Crystal  Space group  Case  Functional  Remark  Result
Ga36AsN35  P3m1  -  DFT (r2SCAN)  -  density 6.11 g/cm³; cohesive energy 4.39 eV/atom
monoclinic Cd6(OH)S5Cl  P21/m  -  DD-RSH-CAM with spin-orbit coupling  -  calculated band gap 3.04 eV
rhombohedral Ca7GeTe8F48  R3m  (01-12) slab  DFT (r2SCAN)  perhaps lowered by a distortion  surface energy 0.16 J/m²
orthorhombic Sc3Sb2Te  Immm  -  r2SCAN+rVV10  -  bulk modulus 71 GPa